DFT results

| Formula | Space group | System | Method | Remark | Result |
|---|---|---|---|---|---|
| amorphous In-Ga-Zn oxide (In:Ga:Zn = 1:4:1) | - | 13 non-hydroxyl O atoms (those within 4 Å of the defect) at interstitial H (charge +1; as a hydroxyl; nearest metals Ga at 2.4 Å, Zn at 2.5 Å, Ga at 3.1 Å, Ga at 3.2 Å and Ga at 3.3 Å) | r²SCAN | not checked against measurements; a learned potential made the glass; includes a lasting rearrangement of the glass; without the cell's charged background, about 0.2 eV higher per unit of positive charge | average initial-state O 1s core-level binding energy shift relative to the same atoms in the defect-free structure 0.12 eV |
| substitutional Ga on the Ru site in amorphous Ru37Ta37N26 | - | site average | r²SCAN | not checked against measurements; a learned potential made the glass; some hops end in hardly any well; only 1 site gave a value; sites were chosen for an easy hop of the host's atom | migration barrier into a neighboring Ru vacancy 0.98 eV |
| elementary step H2O* → OH* + H* on Ru(0001) precovered with 1.9 cyclopentadienyl groups per nm² | - | A = 1.59 nm² | rev-vdW-DF2 | this method missed its lab check on clean surfaces' barriers; any barrier to entering the layer is left out | ETS − E(gas-phase reactant) 0.11 eV |
| bare W(110) | - | surface W atom (bonded to 10 W, and to O of the adsorbate; level with the adsorbate-free surface's top heavy atom; one of 2 alike) beside the adsorbed product of the step OH* → O* + H* (earlier: OH is adsorbed alone), coverage 0.88 per nm² | r2SCAN on r2SCAN+rVV10 geometries | the product may have lower forms | initial-state Bader charge of W (no core hole) 0.33 e; Bader atomic charge q(W) in the core-hole final state, hole charge counted -0.23 e; initial-state ΔBE(W 4f7/2) range across like atoms (max − min) 0.21 eV |
| B4 MgO with 2 Zn_Mg per 16 f.u. | - | single SQS, zero stress, space group P2/m | HSE06 on r2SCAN+rVV10 geometries | not checked against measurements; the wurtzite cell's phonons weren't tested | theoretical band gap 4.68 eV |
| Rh(acac)(CO)2 adsorbed on Rh(111) precovered with 3.8 CO per nm² | - | 1.57 nm² cell, acac: acetylacetonate | r2SCAN+rVV10//rev-vdW-DF2 | the same calculation in rev-vdW-DF2 missed its lab check on clean surfaces; the slab's lower magnetic state isn't used | adsorption energy E_ads (negative = bound) -4.20 eV; change in E_ads with respect to the pristine surface (positive = less strongly bound) -0.26 eV |
| a-InGaZnO (In:Ga:Zn = 5:1:6) | - | O atom (bonded to 3 In and 1 Zn at 2.02 to 2.32 Å), defect-free, melt-quenched sample 7 | r2SCAN with semicore states | such values missed their lab check; a learned potential made the glass | C_Q(¹⁷O) 3.09 MHz |
| CH3OH* dissociation to CH3O* + H* on PF3/Mo(110) with 3.6 PF3 species/nm² | - | A = 1.12 nm² | harmonic transition-state theory on r2SCAN+rVV10//rev-vdW-DF2 | the same calculation in rev-vdW-DF2 missed its lab check on clean surfaces' barriers; any barrier to entering the layer is left out | log10 of the reactive uptake coefficient at 300 °C, excluding site blocking by the layer 0.0 |
| α-molybdic anhydride | - | Au(Mo) | DD-RSH-CAM | spin-orbit coupling matters here, and is left out; less sure for a partly filled d or f shell; the carriers may be the host's own; a charge may not be stable | (-3/-4) level relative to the valence band maximum 3.41 eV; (-3/-4) level's depth below the conduction band minimum 1.24 eV |
| one sulfur atom adsorbed on a 1T-phase ZrS2 monolayer | - | - | HSE06//r2SCAN+rVV10 | the same calculation in r2SCAN+rVV10 missed its lab check on barriers | hopping barrier along the easiest diffusion direction 0.682 eV |
| baddeleyite (zirconium(IV) oxide) | - | La(Zr)-La(Zr) associate, charge -1, spin 1/2, about C1 symmetry, nucleus: La with 7 O at 2.25 to 2.44 Å, part of the defect, 4.38 Å from the atom with the most spin | HSE | this charge is never the stable one | site spin magnetisation (Voronoi-cell integration) 0.002 electrons; atomic p spin population ρp (PAW sphere) 0.001 electrons |
| alpha-quartz silicon(IV) oxide | - | Sn(Si)-Li(i) associate, ground-state structure at each charge state q | r²SCAN | the supercell may bias an open shell's anisotropy; not checked against measurements | lowest principal elastic dipole moment at charge 0 (positive sign: defect expands the lattice) 3.2 eV; P2 (q = 0), elastic dipole tensor eigenvalue with P1 ≤ P2 ≤ P3 (positive for expansion) 8.6 eV; largest eigenvalue of the defect force-dipole tensor at charge 0 (positive when the defect expands the lattice) 11.5 eV |
| cobalt metal | No. 194 | cleavage along a (0001) plane decorated with O interstitials, O coverage 4.78 atoms nm⁻² or 1 per 4 primitive 1×1 cells, no net cell charge, cleavage through a 1.98 Å interlayer gap | GGA-PBEsol | - | maximum atomic moment m_max in the large-separation limit of rigid cleavage 1.85 μB |
| otherwise bare Si(001) 2×1 surface whose outermost layer is Ge | - | reaction SiHCl* → SiCl* + H* (decomposition of an adsorbed fragment; the group's H moves to a surface Ge atom that is two bonds from its site) bridging the two atoms of one dimer (Ge and Ge), simulation cell of area 2.36 nm² | rev-vdW-DF2//r2SCAN+rVV10 | not checked against measurements | reaction energy 0.20 eV |
| unsupported 6-cation-layer ZrO2 (101) slab cleaved from the tetragonal P42/nmc phase | - | (hkl) on the 3.6 × 3.6 × 5.2 Å cell, no adsorbates, 1 Hf replacing Zr per 45 Å² in-plane cell, dopants in the mid-film layers | r2SCAN+rVV10 | not checked against measurements | mean effective co-ordination number of hafnium 6.8; ⟨d_bond⟩ of Hf 2.148 angstrom; average net Bader charge per Hf atom 2.68 e; avg. bond-vector change (far from dopants) 0.02 angstrom |
| hydroxylated monoclinic HfO2(001), with 7.6 bridging OH per nm², after adding 7.6 HF per nm² | - | one impact of a neutral 50 eV Ar atom, incident along the normal, aimed at a point 0.1 Å from the highest Hf atom, on a line that passes 0.70 Å from F at the top and 1.99 Å from H at the top, slab at 0 K, at the moment of the greatest force on the projectile | PBEsol on r2SCAN geometries | not checked against measurements; one trajectory, not a mean | E_pot − E_pot(slab at rest, projectile at ∞) 13.21 eV |
| interstitial-type O defect near the boundary of non-crystalline La2O3 on non-crystalline SiO2 | - | 2.0 Å into the amorphous SiO2 from interface 1, bonded to 1 La + 1 O + 1 Si at charge 0, bonded to 2 Si at charge -2, Fermi level at the VBM of amorphous La2O3, against O2 molecules | HSE | one site in one model; the defect moves or rebonds away from this site; its depth differs with its charge; not checked against measurements | formation energy of the defect with charge q = -1 3.18 eV |
| V_O–N complex (2 N in place of 2 O next to the vacancy) near the a-SiO2/a-InGaZnO4 interface in model 2 | - | 2.3 Å into the a-InGaZnO4 from interface 1 | HSE | one site in one model; the defect moves or rebonds away from this site; an unsure charge correction; a lower structure may be missing; involves a charge at which two N have bonded as N2 or its anion; its depth differs with its charge; not checked against measurements | ΔE_pass vs. gas-phase N2 and O2 molecules, negative if exothermic, EF at the mid-gap of a-InGaZnO4 2.97 eV |
| otherwise hydrogen-covered, 2×1-reconstructed (001) surface of silicon | - | reaction Ga(CH3)2* + H* → GaCH3* + CH4(g) (elimination from an adsorbed fragment; the group's CH3 leaves with the other site's H, and its Ga atom bonds to that site) at the two atoms of one dimer (Si-Ga(CH3)2 and Si-H), simulation cell of area 2.36 nm² | r2SCAN+rVV10 | - | TS bond length of the new C-H bond 1.47 angstrom; TS bond length of the new Ga-Si bond 2.69 angstrom; saddle-point distance R(Ga···C) of the bond broken in the reaction 2.19 angstrom; saddle-point distance R(Si···H) of the bond broken in the reaction 1.95 angstrom; imaginary wavenumber of the transition state (lower limit) 1279 1/cm |
| the gas-phase addition MoO2Cl2 + HCOOH → MoO(HCOO)(OH)Cl2 | - | - | PW6B95-D3(BJ)//ωB97X-D3(BJ) | not checked against measurements | enthalpic barrier at 298 K from infinitely separated reactants along the singlet reaction path 9.5 kJ mol⁻¹ |
| amorphous Ga-Zn oxide (Ga:Zn = 2:1) | - | O atom (bonded to 3 Ga and 1 Zn; 3.02 Å from the defect) at an O vacancy (charge 0; the missing O was bonded to 3 Ga; nearest metals Ga at 1.5 Å, Ga at 1.9 Å, Ga at 2.2 Å, Ga at 3.1 Å and Zn at 3.4 Å) | r²SCAN | not checked against measurements; a learned potential made the glass; includes a lasting rearrangement of the glass; with the core hole its sign may differ | initial-state oxygen 1s core-electron binding energy minus its mean value in the film without defects -0.25 eV; initial-state ΔBE(O 1s) vs. the same atom without the defect -0.17 eV |
| indium zinc oxide (amorphous, 1 In per 2 Zn) | - | Zn atom (bonded to 4 O; 3.88 Å from the defect) (the higher in coupling of 2 such) at an O vacancy (charge 0; the missing O was bonded to 4 Zn; nearest metals Zn at 1.6 Å, Zn at 1.7 Å, Zn at 1.8 Å, Zn at 2.4 Å and Zn at 3.4 Å) | HSE06 on r2SCAN geometries | such values missed their lab check; a learned potential made the glass | ⁶⁷Zn quadrupole coupling constant (C_Q) 18.2 MHz |
| NH2/OH/NH-terminated a-Si2N2O (1.7, 3.4 and 3.4 groups/nm², respectively) | - | etch step (*O)Si(OH)3 + H2O(g) → *OH + Si(OH)4(g) (H2O breaking the last Si-O back bond, with a neighbouring group of the surface as the proton's relay; once the site has reacted with 2 H2O), Si site with initial Si-O bond lengths of 1.62, 1.63, 1.63 and 1.68 Å, cleavage of the 1.68 Å bond, 1.18 nm² surface cell | r2SCAN+rVV10 | one patch of a glass that a learned potential made; one site of one small amorphous model; the saddle covers only a later part of the step; the surface is metastable, as it has a lower form | Si-O distance at the transition state (a bond that the reaction forms) 2.02 Å; N-H distance at the transition state (a bond that the reaction forms) 2.37 Å; O-H distance at the transition state (a bond that the reaction forms) 1.71 Å; oxygen–hydrogen separation in the transition state for the bond that breaks 0.98 angstrom; nitrogen–hydrogen separation in the transition state for the bond that breaks 1.03 angstrom; silicon–oxygen separation in the transition state for the bond that breaks 3.12 angstrom |
| P on Si's site with added H near the interface of HfSiO4 on Si(001) | - | 3.2 Å into the Si from interface 1, the upper (001) face of Si against HfSiO4 | HISS | one site in one model; its depth differs with its charge; the same calculation in HSE06 missed its lab check | (+2/0) charge transition level above the Si VBM 0.90 eV |
| bare β-Mo2N(001) | - | ordered monolayer of the thiol C4H10S (R-SH → RS* + ½ H2, R = butyl), 3.69 molecules per nm², 2 per cell | rev-vdW-DF2 | this kind of calculation missed its lab check; r2SCAN+rVV10's magnetism here may be an artefact; such tilts were far too large | average cant angle of the tails, measured from the surface normal 62.5 deg |
| bare C54-phase TiSi2(001) | - | surface Si atom (bonded to 2 Si and 4 Ti, and to Si of the adsorbate; 0.1 Å below the adsorbate-free surface's top heavy atom; one of 2 alike) beside reacted SiI4 (split into Si (on Si and Ti) and 4 × I (on Ti)), 0.64 nm⁻² coverage | r2SCAN+rVV10 | the thin slab distorts; the surface is metastable, as it has a lower form; other products may be lower | smallest bonded Si–Si distance 2.49 angstrom; maximum Si–Si bond length 2.58 angstrom; shortest Si-Ti bond distance 2.54 angstrom; longest Si–Ti bond length 2.80 angstrom; length of the Si–Si bond to the adsorbate 2.29 angstrom |
| Pt(111) surface with a 1/4 ML (2×2) oxygen overlayer in fcc hollow sites | - | N atom (in C5H4N; bonded to 2 C, and to Pt of the surface) of reacted pyridine (split into C5H4N (on O and Pt) and H (on Pt)), 0.94 nm⁻² coverage | RPBE ΔSCF on r2SCAN+rVV10 geometries | its lab check passed, but had no case like this; other products may be lower | N 1s BE (vs. EF, one-point calibration to experiment) 398.70 eV |
| RuCp2 adsorbed on GaN(0001), with three Cl for every four top Ga atoms | - | molecularly adsorbed at 0.95 per nm² | r2SCAN+rVV10 | the gap nearly closes, so it's sensitive to the cell and method; the slab has an unscreened polarization field | deformation energy of the substrate 0.00 eV; E_def(adsorbate) 0.00 eV; interaction energy of the strained adsorbate and surface in the distortion/interaction analysis -0.46 eV; E_ads,nl (nonlocal dispersion part of the adsorption energy) -0.38 eV |
| red copper oxide | No. 224 | Na(Cu)-H(i) associate, charge +1, C1 symmetry, local vibrational mode: the 3rd highest of 6, a bend or wag of H across its bond to O | HSE06 at r2SCAN's lattice | the structure may be metastable in r2SCAN | harmonic frequency ω 767 1/cm |
| SiC | P63mc | Ta on Si's site at the C core of the basal 90° Shockley partial, 4H polytype, Burgers vector 1/3⟨1-100⟩, line along ⟨11-20⟩, glide plane (0001), core structure: glide set, with the double-period reconstruction, one defect per 12.3 Å of line | dielectric-dependent r2SCAN hybrid on r2SCAN geometries | the same calculation in r2SCAN missed its lab check in Si | dislocation binding energy with the Fermi level at the middle of the band gap, positive if attractive, defect charge +1 in the bulk and -1 at the dislocation core 1.17 eV |
| NH2/NH-terminated β-Si3N4(0001) (6.0 and 6.0 nm⁻², respectively) | - | reaction N-H* + N-InMe2* → (N)2InMe* + CH4 (later ligand exchange; following N-H* + InMe3 → N-InMe2* + CH4; the grafted In is bonded to one N and two NH2 of the surface), simulation cell of area 1.50 nm² | r2SCAN+rVV10 | - | slab HOMO energy vs. vacuum before reaction -4.64 eV; pre-reaction slab LUMO (vs. vacuum) -0.91 eV; surface-normal dipole of the simulation cell at the TS minus that of the surface before reaction (positive outwards) 0.11 e Å |
| a-InGaZnO (In:Ga:Zn = 10:1:1) | - | O atom (neighbours In at 2.09 Å (which has 5 O), In at 2.22 Å (6 O), In at 2.24 Å (6 O), In at 2.25 Å (6 O)), defect-free, melt-quenched sample 5, broadened by 1 eV, energy scale aligned to the experimental peak of ZnO | r2SCAN with half a core hole | not checked against measurements; a learned potential made the glass | O K-edge XAS peak cross-section (1st of 2 peaks) 1.36 Mb; oxygen K-edge photoabsorption cross section at peak 2 of 2 1.05 Mb |